Calculated properties

r2SCAN+U predicts that CuFeCr2O7 [P1] has a Cu 3d orbital occupancy per atom of 9.2, a centre of gravity of the occupied Cu 3d states with respect to the top of the valence band of -3.94 eV, a Fe 3d orbital occupancy per atom of 5.6, a centre of gravity of the occupied Fe 3d states with respect to the top of the valence band of -6.52 eV, a Cr 3d orbital occupancy per atom of 3.9 and a centre of gravity of the occupied Cr 3d states with respect to the top of the valence band of -4.20 eV.

r²SCAN predicts that TaNbSi2As2 [P4mm] has an occupied As 4s band center relative to the Fermi level of -11.55 eV, an As 4p orbital occupancy per atom of 3.4 and an occupied As 4p band center relative to the Fermi level of -3.86 eV.

r²SCAN gives Ba2BiV3O11 [P21/c] a theoretical VBM–CBM gap of 3.38 eV.

r²SCAN gives La4CoZn3 [P4/mmm] an intraband plasma frequency of 3.52 eV, an RMS Fermi velocity of 3.93 ×10⁵ m/s, a figure of merit ρ0λ of 17.2 ×10⁻¹⁶ Ω m², a minimum plasma frequency of 2.58 eV, a largest intraband plasma frequency of 3.90 eV and a resistivity–mean free path product along the best axis of 14.1 ×10⁻¹⁶ Ω m².